First-principles data

Within HSE06, a vacancy of Mg in MgO (Fm-3m) (charge +2, spin 2, about D4h symmetry, nucleus: Mg with 6 O at 2.00 to 2.25 Å, 2.25 Å from the atom with the most spin, mean of 4 alike) (remark: HSE06, which gave the structure, may spread the hole too far; the isotropic part lacks core polarization) is found to have an isotropic hyperfine constant a(²⁵Mg) of 1.45 MHz and a magnesium-25 anisotropic HFCC b defined by A∥ = a_iso + 2b of -0.20 MHz.